| Formula | Theory | Remark | Formation energy of the W vacancy [eV] | Formation energy of the W self-interstitial [eV] |
|---|---|---|---|---|
| W self-diffusion along the Σ7 (321)[-111] symmetric tilt grain boundary in bcc W | RPBE | the same calculation in r2SCAN missed its lab check | 2.05 | 2.17 |